{"compound": "As1 Ba4 Mg4 O2 P3", "space_group": "Amm2, #38", "system": "under biaxial strain of -4.5% in the (010) plane", "method": "HSE06 hybrid DFT", "remark": "doubtful: two programs disagree under PBEsol", "E_strain [meV per atom]": 42.65}
{"compound": "Cd2 Fe3 Tl1", "space_group": "P4/mmm, #123", "method": "SevenNet-l3i5 (machine-learned potential)", "c44 [GPa]": 52.92, "polycrystalline Poisson's ratio ν (Hill average)": 0.383, "longitudinal wave velocity of the polycrystalline aggregate [km s⁻¹]": 4.178, "polycrystalline transverse sound velocity [km s⁻¹]": 1.817, "Debye temperature from elastic constants [K]": 240.2}
{"compound": "Nb1 S4 W1", "space_group": "P2/m, #10", "method": "RPA@r2SCAN", "formation energy [eV/atom]": -0.92}
{"compound": "TiZrSnS6", "space_group": "R-3", "system": "R-3 order with 100% unlike pairs", "method": "HSE06 hybrid DFT", "theoretical bandgap energy [eV]": 1.07}